Calculated properties

1. CuPt4Sn (100) (C2/m, No. 12), 6.6 Å slab: HSE06 E_vac − EF 5.1 eV
2. molybdenum digermanide (0001) (P6222, No. 180), 13.5 Å slab: PBEsol E_vac − EF 4.4 eV
3. Sn2SrZn2 (100) (P21/m, No. 11), 9.4 Å slab: HSEsol E_vac − EF 3.9 eV
4. As2AuPdSr (100) (P4/nmm, No. 129), 4.5 Å slab: PBEsol (remark: doubtful) E_vac − EF 3.9 eV
5. Nb6WRh (I4/mmm), (100) surface, 9.1 Å film: PBEsol E_vac − EF 4.4 eV
6. AgLa2Sr (110) (P4mm, No. 99), 5.3 Å slab: r²SCAN+D3(BJ)-ATM+SOC E_vac − EF 2.6 eV
7. AuNb8 (110) (I4/mmm, No. 139), 13.7 Å slab: r2SCAN E_vac − EF 4.5 eV
8. TaRu3Al2 (P4/mmm), (110) surface, 6.5 Å film: r2SCAN E_vac − EF 4.8 eV
9. Au3BiMg2 (110) (P4/mmm, No. 123), 9.4 Å slab: LDA E_vac − EF 4.4 eV
10. AuPt (10-10) (P63/mmc, No. 194), 7.3 Å slab: r2SCAN E_vac − EF 5.5 eV
11. Ir8Ti (110) (I4/mmm, No. 139), 11.5 Å slab: PBEsol E_vac − EF 5.4 eV
12. LaY4Au5 (P4/mmm), (110) surface, 7.5 Å film: HISS E_vac − EF 3.2 eV
13. Ag2LaPd5 (100) (I4/mmm, No. 139), 6.2 Å slab: r2SCAN E_vac − EF 4.0 eV
14. vanadium digermanide (100) (I4/mmm, No. 139), 6.5 Å slab: WC E_vac − EF 4.4 eV
15. AlMo (001) (Fd-3m, No. 227), 6.2 Å slab: r²SCAN+SOC E_vac − EF 4.0 eV
16. CoPt5 (010) (Cmmm, No. 65), 17.4 Å slab: HSE06 E_vac − EF 5.5 eV
17. Mo3Nb4W2 (11-20) (P-3m1, No. 164), 9.0 Å slab: r²SCAN+SOC E_vac − EF 4.5 eV
18. GaMg4Zn (110) (P4/mmm, No. 123), 4.6 Å slab: vdW-DF-C09 E_vac − EF 3.2 eV
19. GaPdRhZn, thin film exposing the (110) face, thickness of about 8 Å, with substitution of the outermost Ga by Sn: BLYP E_vac − EF 4.3 eV
20. N2TaY (11-20) (P63/mmc, No. 194), 4.7 Å slab: r²SCAN+SOC E_vac − EF 3.3 eV
21. NiHfAs2 (P4/nmm), (100) surface, 9.5 Å film: r²SCAN+rVV10 E_vac − EF 4.5 eV
22. GeNiZr (10-10) (P63mc, No. 186), 3.5 Å slab: HSEsol E_vac − EF 4.6 eV
23. NbPd8Ti2 (001) (C2/m, No. 12), 6.0 Å slab: optB88-vdW E_vac − EF 4.1 eV
24. Cu5HfSc4 (101) (P4/mmm, No. 123), 9.4 Å slab: MS1 E_vac − EF 3.6 eV